First-principles data

Rb2MnOF4 [Cmcm] by r2SCAN → net magnetic moment μ 0.0 μB/atom